* Sr<sub>2</sub>CuGeSi<sub>2</sub> (space group Fmmm, no. 69), (010) slab: GGA-PBEsol surface energy γ 1.14 J m⁻²
* Bi<sub>3</sub>SbS<sub>6</sub> (space group P2<sub>1</sub>/m, no. 11), (001) slab: r2SCAN+D4 surface energy γ 0.30 J m⁻²